Calculated properties

## Al₂Mo (space group P4/mmm), (001) plane strained biaxially by -0.75%
PBE results
lattice constant a: 4.529 Å
lattice constant c: 2.771 Å
density: 4.379 g/cm³
mean distance to the nearest neighbour: 2.655 Å
shortest distance from Mo to its first shell of neighbours: 2.655 Å
longest distance from Mo to its first shell of neighbours: 2.771 Å

## B₇GaN₈ (space group Imm2), external pressure of 0.5 GPa
r²SCAN+D3(BJ) results
lattice constant a: 2.576 Å
lattice constant b: 26.24 Å
lattice constant c: 4.544 Å
density: 2.784 g/cm³
mean distance to the nearest neighbour: 1.476 Å
shortest distance from Ga to its first shell of neighbours: 1.644 Å

## LuMn₃Ni₄O₁₂ (space group Im3̄)
PBE+U results
lattice constant a: 7.345 Å

## Ba₂CrO₆W (space group I4/mmm)
PBE+U results
lattice constant a: 5.957 Å
lattice constant c: 8.046 Å

## 1T-hafnium diselenide
PBE+D3(BJ) results
lattice constant a: 3.713 Å
lattice constant c: 6.083 Å
density: 7.693 g/cm³
mean distance to the nearest neighbour: 2.666 Å
measured: a = 3.745, c = 6.16 Å (hexagonal), density 7.46 g/cm³

## Al₄B₃P₇ (space group Cm), (001) plane strained biaxially by +0.5%
PBE results
lattice constant a: 16.00 Å
lattice constant b: 3.570 Å
lattice constant c: 8.848 Å
density: 2.543 g/cm³
mean distance to the nearest neighbour: 2.118 Å
shortest distance from Al to its first shell of neighbours: 2.300 Å

## Ge2ZrHfO6 (space group Pmm2), at 3 GPa
PBEsol results
lattice constant a: 3.963 Å
lattice constant b: 7.930 Å
lattice constant c: 4.234 Å
density: 6.376 g/cm³
mean distance to the nearest neighbour: 2.037 Å
mean distance from the Hf site to its 5 nearest neighbours: 2.013 Å

## chalcopyrite magnesium silicon nitride (space group I4̄2d)
PBEsol results
lattice constant a: 4.609 Å
lattice constant c: 7.994 Å
density: 3.146 g/cm³
mean distance to the nearest neighbour: 1.840 Å
measured: MgSiN2 (Pna21): density 3140 kg/m³ (ceramic, 300 K)

## In3AsSb2 (space group P3m1)
PBEsol results
lattice constant a: 4.512 Å
lattice constant c: 11.06 Å
density: 5.646 g/cm³
mean distance to the nearest neighbour: 2.728 Å
shortest distance from In to its first shell of neighbours: 2.640 Å
longest distance from In to its first shell of neighbours: 2.829 Å

## CuAu-ordered InGaSb2 (space group P-4m2)
PBEsol results
lattice constant a: 4.463 Å
lattice constant c: 6.334 Å
density: 5.633 g/cm³
mean distance to the nearest neighbour: 2.706 Å
shortest distance from Ga to its first shell of neighbours: 2.675 Å
longest distance from Ga to its first shell of neighbours: 2.675 Å

## Hf₃S₈Ti (space group P3̄m1)
rVV10 results
lattice constant a: 3.619 Å
lattice constant c: 23.24 Å
density: 5.289 g/cm³
mean distance to the nearest neighbour: 2.541 Å

## MoO₇Sr₃Ti (space group I4mm)
PBE results
lattice constant a: 3.939 Å
lattice constant c: 20.77 Å
density: 5.346 g/cm³
mean distance to the nearest neighbour: 2.129 Å
shortest distance from O to its first shell of neighbours: 1.969 Å
longest distance from O to its first shell of neighbours: 2.088 Å